Calculated properties

Sm6TaO12 (space group R-3) / SevenNet-l3i5 (machine-learned potential) / isotropic shear modulus μ (Hill approximation) 57.14 GPa / polycrystalline Young's modulus (Hill) 149.8 GPa / elastic stiffness constant C11 210.2 GPa / elastic stiffness constant C12 104.2 GPa / elastic stiffness constant C13 84.12 GPa / elastic stiffness constant C33 224.3 GPa
CaCdPH (space group R-3m) / MACE-MPA-0+D3(BJ) (machine-learned potential) / isotropic shear modulus μ (Hill approximation) 36.93 GPa / polycrystalline Young's modulus (Hill) 89.83 GPa / elastic stiffness constant C11 110.2 GPa / elastic stiffness constant C12 40.95 GPa / elastic stiffness constant C13 25.57 GPa / elastic stiffness constant C33 79.90 GPa
MgInB4 (space group P6/mmm) / PET-MAD-S 1.6 (machine-learned potential) (remark: doubtful: it relaxed to a cell whose proportions differ from the given one's by over 8%) / isotropic shear modulus μ (Hill approximation) 119.3 GPa / polycrystalline Young's modulus (Hill) 281.8 GPa / elastic stiffness constant C11 437.0 GPa / elastic stiffness constant C12 63.43 GPa / elastic stiffness constant C13 56.85 GPa / elastic stiffness constant C33 191.8 GPa
Mg2HgZnSeTe3 (space group Pmm2) / PET-OMat-S (machine-learned potential) / isotropic shear modulus μ (Hill approximation) 13.60 GPa / polycrystalline Young's modulus (Hill) 36.36 GPa / ν (Hill average) 0.337 / vL (polycrystal) 3.316 km s⁻¹ / aggregate shear-wave velocity VS 1.645 km s⁻¹ / elastic-constant Debye temperature TD 173.0 K